Computed values

When Fe2ZnAl (space group I4/mmm) (no spin) is calculated with DFT-r2SCAN, the DOS within ~0.4 eV of E_F is 1.420 states/eV per atom and the total energy with respect to the ferromagnetically initialised solution is 869.0 meV per Fe atom.
We ran DFT-PBEsol on CaIn2GeO6 (space group R-3) (R-3 site ordering, fraction of unlike pairs = 20%) and found that its E − E(R-3 order, 40% unlike pairs) is 6.675 meV atom⁻¹.
When Sc3Zn4Si4 (space group Immm) is calculated with PET-OMat-S (machine-learned potential), the lowest zone-center optical phonon frequency (negative if imaginary) is 41.56 cm^-1.
When CuHSe (space group Ama2) is calculated with DFT-HSE06, the E_onset (α = 10 μm⁻¹) is 2.873 eV, the R at 589 nm is 27.53 %, the refractive index n (λ = 589 nm) is 3.201, the optical extinction coefficient at a wavelength of 589 nm is 0.143, the refractive index n (λ = 193 nm) is 2.236 and the optical extinction coefficient at a wavelength of 193 nm is 1.547.
We ran PBEsol+D3(BJ) on LiS (space group P63/mmc) and found that its B_0 is 46 GPa.
We ran PET-OMat-S (machine-learned potential) on Ge3Si4C3 (space group R3m) and found that its V/N is 15.2 A^3/atom.
We ran LDA (VWN) on B3Sb2As (space group P3m1) and found that its electron effective mass m* is 0.31 m₀.
When CsNa2VSe4 (space group I-42m) is calculated with PET-OMat-S+D3(BJ) (machine-learned potential), the single-crystal elastic constant C44 is 8.70 GPa, the Hill-averaged Poisson ratio is 0.325, the longitudinal sound speed in the polycrystalline material is 2.996 km/s, the polycrystalline transverse sound velocity is 1.526 km/s and the elastic-constant Debye temperature T_D is 162.6 K.
When diplatinum silicide (space group P-62m) (strained +6.75% in shear between [1-100] and [0001]) is calculated with DFT-r2SCAN, the mean distance to the closest neighbouring atom is 2.415 angstrom, the minimum distance from Pt to its nearest neighbors is 2.365 angstrom and the longest Pt bond length in the first coordination shell is 2.966 angstrom.
When Cd3Zn2Se2Te3 (space group R3m) is calculated with DFT-PBEsol, the electron effective mass m* is 0.06 m₀.
When In2Al2STe3 (space group P3m1) (biaxially strained by +2% in the (0001) plane) is calculated with HSE06+D3, the computed VBM–CBM gap is 0.98 eV.
When C18H8N4Te2 (space group C2/m) (biaxially strained by -1% in the (001) plane) is calculated with r²SCAN+D3(BJ), the DOS within ~0.4 eV of E_F is 0.131 states/eV per atom, the E_strain is 0.282 meV atom⁻¹ and the average in-plane stress (tensile positive) is -0.436 GPa.